{"formula": "TiSnTe4", "sg": "P2/m", "case": "+1% uniaxial strain along [010]", "xc": "vdW-DF-cx", "DOS within ~0.2 eV of E_F [states/eV per atom]": 0.536}
{"formula": "Pb2SSe", "sg": "Pmm2", "case": "-0.5% uniaxial strain along [010]", "xc": "PET-OMAD-S (machine-learned potential)", "remark": "doubtful", "strain energy [meV atom⁻¹]": 0.279, "tension-positive uniaxial stress [GPa]": -0.665}
{"formula": "monoclinic V3ScMgO8", "sg": "#9", "xc": "r²SCAN", "magnetic moment [μB/atom]": 0.31}
{"formula": "hexagonal WNbS4", "sg": "#187", "case": "(0001)-plane biaxial strain: +3%", "xc": "GFN1-xTB (tight binding)", "volume [Å³ per atom]": 17.6}